Within binary-encounter-Bethe (BEB) theory on G0W0 levels//ωB97X-D3(BJ), gaseous Cu(acac)(py) (name: (acetylacetonato)(pyridine)copper) (remark: not checked against measurements) is found to have a total cross section for ionization by electron impact at 8 eV of 0.163 Å², a total cross section for ionization by electron impact at 10 eV of 0.987 Å², a total cross section for ionization by electron impact at 12 eV of 2.35 Å², a total cross section for ionization by electron impact at 15 eV of 5.48 Å², a total cross section for ionization by electron impact at 20 eV of 12.2 Å² and a total cross section for ionization by electron impact at 30 eV of 22.4 Å².
Within binary-encounter-Bethe (BEB) theory on Hartree-Fock orbitals with an ωB97M-V threshold, gaseous Fe(cod) (name: (1,5-cyclooctadiene)iron) (remark: not checked against measurements; spin-contaminated) is found to have a total cross section for ionization by electron impact at 8 eV of 0.484 Å², a total cross section for ionization by electron impact at 10 eV of 1.40 Å², a total cross section for ionization by electron impact at 12 eV of 2.45 Å², a total cross section for ionization by electron impact at 15 eV of 4.85 Å², a total cross section for ionization by electron impact at 20 eV of 9.53 Å² and a total cross section for ionization by electron impact at 30 eV of 16.4 Å².
Within binary-encounter-Bethe (BEB) theory on G0W0 levels//ωB97X-D3(BJ), gaseous SnMe(NMe2)2 (name: bis(dimethylamido)(methyl)tin) (remark: not checked against measurements) is found to have a total cross section for ionization by electron impact at 8 eV of 0.197 Å², a total cross section for ionization by electron impact at 10 eV of 1.10 Å², a total cross section for ionization by electron impact at 12 eV of 2.36 Å², a total cross section for ionization by electron impact at 15 eV of 4.94 Å², a total cross section for ionization by electron impact at 20 eV of 10.7 Å² and a total cross section for ionization by electron impact at 30 eV of 18.7 Å².
gaseous GeH2(NHMe2) (name: (dimethylamine)dihydridogermanium) was studied in binary-encounter-Bethe (BEB) theory on G0W0 levels//ωB97X-D3(BJ) (remark: not checked against measurements), where its total cross section for ionization by electron impact at 8 eV equals 0.0987 Å², its total cross section for ionization by electron impact at 10 eV equals 0.913 Å², its total cross section for ionization by electron impact at 12 eV equals 2.00 Å², its total cross section for ionization by electron impact at 15 eV equals 3.64 Å², its total cross section for ionization by electron impact at 20 eV equals 6.73 Å² and its total cross section for ionization by electron impact at 30 eV equals 10.8 Å².
Within binary-encounter-Bethe (BEB) theory on G0W0 levels//ωB97X-D3(BJ), gaseous As(NH2)(NHtBu)2 (name: aminobis(tert-butylamino)arsine) (remark: not checked against measurements) is found to have a total cross section for ionization by electron impact at 8 eV of 0.0414 Å², a total cross section for ionization by electron impact at 10 eV of 0.608 Å², a total cross section for ionization by electron impact at 12 eV of 1.76 Å², a total cross section for ionization by electron impact at 15 eV of 5.39 Å², a total cross section for ionization by electron impact at 20 eV of 13.4 Å² and a total cross section for ionization by electron impact at 30 eV of 24.9 Å².
gaseous ZrS (name: zirconium monosulfide) was studied in binary-encounter-Bethe (BEB) theory on G0W0 levels//ωB97X-D3(BJ) (remark: not checked against measurements; a ground state's spin is unsure; spin-contaminated), where its total cross section for ionization by electron impact at 8 eV equals 0.423 Å², its total cross section for ionization by electron impact at 10 eV equals 1.49 Å², its total cross section for ionization by electron impact at 12 eV equals 3.28 Å², its total cross section for ionization by electron impact at 15 eV equals 5.48 Å², its total cross section for ionization by electron impact at 20 eV equals 7.91 Å² and its total cross section for ionization by electron impact at 30 eV equals 10.3 Å².
Within binary-encounter-Bethe (BEB) theory on G0W0 levels//ωB97X-D3(BJ), gaseous Mo(NMe2) (name: (dimethylamido)molybdenum) (remark: not checked against measurements) is found to have a total cross section for ionization by electron impact at 8 eV of 0.408 Å², a total cross section for ionization by electron impact at 10 eV of 1.75 Å², a total cross section for ionization by electron impact at 12 eV of 3.15 Å², a total cross section for ionization by electron impact at 15 eV of 5.25 Å², a total cross section for ionization by electron impact at 20 eV of 8.74 Å² and a total cross section for ionization by electron impact at 30 eV of 13.1 Å².
gaseous Ir(NMe2)2 (name: bis(dimethylamido)iridium) was studied in binary-encounter-Bethe (BEB) theory on G0W0 levels//ωB97X-D3(BJ) (remark: not checked against measurements), where its total cross section for ionization by electron impact at 8 eV equals 0.106 Å², its total cross section for ionization by electron impact at 10 eV equals 1.49 Å², its total cross section for ionization by electron impact at 12 eV equals 3.24 Å², its total cross section for ionization by electron impact at 15 eV equals 6.11 Å², its total cross section for ionization by electron impact at 20 eV equals 11.7 Å² and its total cross section for ionization by electron impact at 30 eV equals 19.3 Å².
Within binary-encounter-Bethe (BEB) theory on G0W0 levels//ωB97X-D3(BJ), gaseous V(OiPr) (name: isopropoxovanadium) (remark: not checked against measurements) is found to have a total cross section for ionization by electron impact at 8 eV of 0.280 Å², a total cross section for ionization by electron impact at 10 eV of 0.929 Å², a total cross section for ionization by electron impact at 12 eV of 1.84 Å², a total cross section for ionization by electron impact at 15 eV of 3.56 Å², a total cross section for ionization by electron impact at 20 eV of 6.89 Å² and a total cross section for ionization by electron impact at 30 eV of 11.4 Å².
gaseous Ga(EtCp)Me (name: (ethylcyclopentadienyl)(methyl)gallium) was studied in binary-encounter-Bethe (BEB) theory on G0W0 levels//ωB97X-D3(BJ) (remark: not checked against measurements), where its total cross section for ionization by electron impact at 8 eV equals 0.200 Å², its total cross section for ionization by electron impact at 10 eV equals 1.15 Å², its total cross section for ionization by electron impact at 12 eV equals 2.30 Å², its total cross section for ionization by electron impact at 15 eV equals 5.03 Å², its total cross section for ionization by electron impact at 20 eV equals 10.5 Å² and its total cross section for ionization by electron impact at 30 eV equals 18.1 Å².
Within binary-encounter-Bethe (BEB) theory on G0W0 levels//ωB97X-D3(BJ), gaseous Ga(NEt2)2 (name: bis(diethylamido)gallium) (remark: not checked against measurements) is found to have a total cross section for ionization by electron impact at 8 eV of 0.167 Å², a total cross section for ionization by electron impact at 10 eV of 1.10 Å², a total cross section for ionization by electron impact at 12 eV of 2.15 Å², a total cross section for ionization by electron impact at 15 eV of 5.45 Å², a total cross section for ionization by electron impact at 20 eV of 12.6 Å² and a total cross section for ionization by electron impact at 30 eV of 22.9 Å².
gaseous Bi(vinyl)2 (name: divinylbismuth) was studied in binary-encounter-Bethe (BEB) theory on G0W0 levels//ωB97X-D3(BJ) (remark: not checked against measurements), where its total cross section for ionization by electron impact at 8 eV equals 0.172 Å², its total cross section for ionization by electron impact at 10 eV equals 0.705 Å², its total cross section for ionization by electron impact at 12 eV equals 2.11 Å², its total cross section for ionization by electron impact at 15 eV equals 4.31 Å², its total cross section for ionization by electron impact at 20 eV equals 7.87 Å² and its total cross section for ionization by electron impact at 30 eV equals 12.6 Å².
gaseous HfMeCl (name: chloro(methyl)hafnium) was studied in binary-encounter-Bethe (BEB) theory on G0W0 levels//ωB97X-D3(BJ) (remark: not checked against measurements), where its total cross section for ionization by electron impact at 8 eV equals 0.347 Å², its total cross section for ionization by electron impact at 10 eV equals 1.13 Å², its total cross section for ionization by electron impact at 12 eV equals 1.99 Å², its total cross section for ionization by electron impact at 15 eV equals 3.94 Å², its total cross section for ionization by electron impact at 20 eV equals 6.94 Å² and its total cross section for ionization by electron impact at 30 eV equals 10.4 Å².
gaseous ZrI3 (name: zirconium triiodide) was studied in binary-encounter-Bethe (BEB) theory on G0W0 levels//ωB97X-D3(BJ) (remark: not checked against measurements), where its total cross section for ionization by electron impact at 8 eV equals 0.0162 Å², its total cross section for ionization by electron impact at 10 eV equals 0.283 Å², its total cross section for ionization by electron impact at 12 eV equals 2.63 Å², its total cross section for ionization by electron impact at 15 eV equals 7.21 Å², its total cross section for ionization by electron impact at 20 eV equals 12.7 Å² and its total cross section for ionization by electron impact at 30 eV equals 18.6 Å².
Within binary-encounter-Bethe (BEB) theory on Hartree-Fock orbitals with an ωB97M-V threshold, gaseous AsH2(NiPr2) (name: (diisopropylamino)arsine) (remark: not checked against measurements) is found to have a total cross section for ionization by electron impact at 8 eV of 0.0213 Å², a total cross section for ionization by electron impact at 10 eV of 0.459 Å², a total cross section for ionization by electron impact at 12 eV of 1.19 Å², a total cross section for ionization by electron impact at 15 eV of 3.10 Å², a total cross section for ionization by electron impact at 20 eV of 8.06 Å² and a total cross section for ionization by electron impact at 30 eV of 15.4 Å².
Within binary-encounter-Bethe (BEB) theory on G0W0 levels//ωB97X-D3(BJ), gaseous Pt(cod) (name: (1,5-cyclooctadiene)platinum) (remark: not checked against measurements) is found to have a total cross section for ionization by electron impact at 8 eV of 0.102 Å², a total cross section for ionization by electron impact at 10 eV of 1.54 Å², a total cross section for ionization by electron impact at 12 eV of 3.60 Å², a total cross section for ionization by electron impact at 15 eV of 7.54 Å², a total cross section for ionization by electron impact at 20 eV of 14.3 Å² and a total cross section for ionization by electron impact at 30 eV of 23.4 Å².
gaseous LiH (name: lithium hydride) was studied in binary-encounter-Bethe (BEB) theory on G0W0 levels//ωB97X-D3(BJ) (remark: not checked against measurements), where its total cross section for ionization by electron impact at 8 eV equals 0.0315 Å², its total cross section for ionization by electron impact at 10 eV equals 0.843 Å², its total cross section for ionization by electron impact at 12 eV equals 1.55 Å², its total cross section for ionization by electron impact at 15 eV equals 2.33 Å², its total cross section for ionization by electron impact at 20 eV equals 3.09 Å² and its total cross section for ionization by electron impact at 30 eV equals 3.62 Å².
gaseous MgCp(NEt2) (name: (cyclopentadienyl)(diethylamido)magnesium) was studied in binary-encounter-Bethe (BEB) theory on Hartree-Fock orbitals with an ωB97M-V threshold (remark: not checked against measurements), where its total cross section for ionization by electron impact at 8 eV equals 0.271 Å², its total cross section for ionization by electron impact at 10 eV equals 1.22 Å², its total cross section for ionization by electron impact at 12 eV equals 2.50 Å², its total cross section for ionization by electron impact at 15 eV equals 4.90 Å², its total cross section for ionization by electron impact at 20 eV equals 10.5 Å² and its total cross section for ionization by electron impact at 30 eV equals 18.7 Å².
gaseous Y(EtCp) (name: (ethylcyclopentadienyl)yttrium) was studied in binary-encounter-Bethe (BEB) theory on G0W0 levels//ωB97X-D3(BJ) (remark: not checked against measurements; a ground state's spin is unsure), where its total cross section for ionization by electron impact at 8 eV equals 2.67 Å², its total cross section for ionization by electron impact at 10 eV equals 4.55 Å², its total cross section for ionization by electron impact at 12 eV equals 6.31 Å², its total cross section for ionization by electron impact at 15 eV equals 9.13 Å², its total cross section for ionization by electron impact at 20 eV equals 13.9 Å² and its total cross section for ionization by electron impact at 30 eV equals 19.9 Å².